Compound	Case	Method	Remark	Highest occupied level of the slab's upper half (relative to vacuum) [eV]	Lowest unoccupied level of the slab's upper half (relative to vacuum) [eV]
initially bare hexagonal La2O3(0001), after replacing 0.8 O per nm² by 2 Br each	1.20 nm² cell	HSE06//r2SCAN+rVV10	-	-7.07	-1.87
Ge(111):H (one H per top Ge atom) after 0.8 nm⁻² of the H is displaced by Cl	1.25 nm² supercell	HSE06//r2SCAN+rVV10	r2SCAN+rVV10 missed its lab check on level shifts	-5.01	-3.84